Simulation summary

compound  system  theory  remark  result
amorphous InGaZnO_x (In/Ga/Zn molar ratio 1/1/2)  Ga atom (bonded to 4 O; 3.59 Å from the defect) (the higher in coupling of 2 such) at an O vacancy holding two H (charge 0; as two H on metals; the missing O was bonded to 1 In, 1 Ga and 2 Zn; nearest metals In at 2.1 Å, Zn at 2.1 Å, Zn at 2.1 Å, Ga at 2.5 Å and Zn at 3.4 Å)  HSE06 on r²SCAN geometries  such values missed their lab check; a learned potential made the glass  ⁷¹Ga QCC (C_Q) 12.3 MHz
amorphous InGaZnO4 generated with a cooling rate of 3 K/ps  Ga atom (bonded to 4 O; 3.28 Å from the defect) at an O vacancy holding one H (charge -1; as H on metal; the missing O was bonded to 1 In, 1 Ga and 1 Zn; nearest metals Zn at 1.7 Å, In at 2.0 Å, Ga at 2.6 Å, Ga at 3.4 Å and Ga at 3.6 Å)  LAK on r²SCAN geometries  such values missed their lab check; a learned potential made the glass; metals trap two of the electrons, and in HSE06 such forms are almost never as stable as charge +1  ⁷¹Ga QCC (C_Q) 12.8 MHz
amorphous Ga-Zn oxide (Ga:Zn = 2:1)  Ga atom (bonded to 4 O; 2.40 Å from the defect) at interstitial H (charge +1; as a hydroxyl; nearest metals Ga at 2.4 Å, Ga at 2.4 Å, Ga at 2.6 Å, Ga at 2.9 Å and Ga at 2.9 Å)  HSE06 on r²SCAN geometries  such values missed their lab check; a learned potential made the glass; includes a lasting rearrangement of the glass  ⁷¹Ga QCC (C_Q) -26.0 MHz
amorphous Ga2O3  Ga atom (bonded to 5 O at 1.84 to 2.09 Å), no defects, quench #6  LAK on r²SCAN geometries  such values missed their lab check; a learned potential made the glass  ⁷¹Ga QCC (C_Q) 9.0 MHz
amorphous indium-gallium oxide (1:1 In:Ga)  Ga atom (bonded to 4 O; to 5 O without the defect; 2.65 Å from the defect) at an O vacancy with one H 3.2 Å away (charge -1; as H on metal; the missing O was bonded to 3 In and 1 Ga; the metals nearest to the vacant site are Ga at 1.7 Å, In at 1.8 Å, In at 2.5 Å, Ga at 3.6 Å and Ga at 3.7 Å)  HSE06 on r²SCAN geometries  such values missed their lab check; a learned potential made the glass; metals trap two of the electrons, and in HSE06 such forms are almost never as stable as charge +1  ⁷¹Ga QCC (C_Q) 27.2 MHz
amorphous InGaZnO_x (In/Ga/Zn molar ratio 2/1/1)  Ga atom (bonded to 5 O; 3.56 Å from the defect) at an O vacancy holding one H (charge -1; as H on metal; the missing O was bonded to 1 Ga and 2 Zn; nearest metals Zn at 1.6 Å, Ga at 1.6 Å, Zn at 2.6 Å, Zn at 2.7 Å and Zn at 3.4 Å)  r2SCAN meta-GGA  such values missed their lab check; a learned potential made the glass; it may ionize in a larger cell; metals trap two of the electrons, and in HSE06 such forms are almost never as stable as charge +1  ⁷¹Ga QCC (C_Q) 15.5 MHz; EFG asymmetry parameter η 0.34
amorphous indium-gallium oxide (1:5 In:Ga)  Ga atom (bonded to 4 O; 2.73 Å from the defect) at an O vacancy holding one H (charge +1; as H on metal; the missing O was bonded to 1 In and 2 Ga; nearest metals Ga at 1.6 Å, In at 2.3 Å, Ga at 2.7 Å, Ga at 2.9 Å and Ga at 3.2 Å)  HSE06 on r²SCAN geometries  such values missed their lab check; a learned potential made the glass; includes a lasting rearrangement of the glass  ⁷¹Ga QCC (C_Q) 17.1 MHz
amorphous In-Ga oxide (In:Ga = 1:2)  Ga atom (neighbours O at 1.82, 1.83, 1.84 and 1.97 Å; nearest metal Ga at 3.07 Å; 2.31 Å from the defect) at interstitial H (charge +1; as a hydroxyl; nearest metals Ga at 2.3 Å, In at 2.6 Å, In at 2.6 Å, Ga at 2.7 Å and Ga at 2.7 Å)  HSE06 on r²SCAN geometries  such values missed their lab check; a learned potential made the glass  ⁷¹Ga QCC (C_Q) 26.1 MHz; EFG asymmetry parameter η 0.45
amorphous indium-gallium oxide (2:1 In:Ga)  Ga atom (bonded to 4 O; 3.39 Å from the defect) at an O vacancy (charge +2; the missing O was bonded to 2 In and 2 Ga; nearest metals In at 1.8 Å, Ga at 2.1 Å, In at 2.2 Å, Ga at 2.6 Å and Ga at 3.4 Å)  LAK on r²SCAN geometries  such values missed their lab check; a learned potential made the glass; includes a lasting rearrangement of the glass  ⁷¹Ga QCC (C_Q) 20.0 MHz
amorphous InGaZnO_x (In/Ga/Zn molar ratio 1/4/1)  Ga atom (bonded to 5 O; 3.87 Å from the defect) at interstitial H (charge -1; as a hydroxyl; nearest metals Ga at 2.4 Å, Zn at 2.5 Å, Ga at 2.8 Å, In at 2.8 Å and Zn at 3.0 Å)  r2SCAN meta-GGA  such values missed their lab check; a learned potential made the glass; metals trap two of the electrons, and in HSE06 such forms are almost never as stable as charge +1  ⁷¹Ga QCC (C_Q) -7.6 MHz; EFG asymmetry parameter η 0.57
amorphous gallium-zinc oxide (5:1 Ga:Zn)  Ga atom (bonded to 4 O; 2.98 Å from the defect) at an O vacancy (charge +2; the missing O was bonded to 3 Ga; nearest metals Ga at 1.9 Å, Ga at 2.6 Å, Ga at 2.8 Å, Ga at 3.0 Å and Ga at 3.0 Å)  r2SCAN meta-GGA  such values missed their lab check; a learned potential made the glass; includes a lasting rearrangement of the glass  ⁷¹Ga QCC (C_Q) 18.5 MHz; EFG asymmetry parameter η 0.48
amorphous InGaZnO_x (In/Ga/Zn molar ratio 1/3/6)  Ga atom (bonded to 5 O at 1.85 to 2.03 Å), no defects, quench #5  r²SCAN with semicore states  such values missed their lab check; a learned potential made the glass  ⁷¹Ga QCC (C_Q) 17.1 MHz